First-principles data

BiSb3Se4Te2 (Pm), +3% equibiaxial strain in (001) by PBE+D3(BJ) -> longest distance from Se to its first shell of neighbours 2.976 Å, strain normal to the (001) plane -3.367 %
orthorhombic Sb2Se3 (Pnma) by r²SCAN+D3(BJ) -> longest distance from Se to its first shell of neighbours 2.796 Å
Pb2Sn2S2TeSe (Pmm2), +3% biaxial strain in the (001) plane by DFT-PBE -> longest distance from Se to its first shell of neighbours 3.184 Å, strain normal to the (001) plane -2.472 %
Ti2TaMoSe8 (Pmm2), -2.4% equibiaxial strain in (010) by rev-vdW-DF2 -> longest distance from Se to its first shell of neighbours 2.584 Å, strain normal to the (010) plane 1.486 %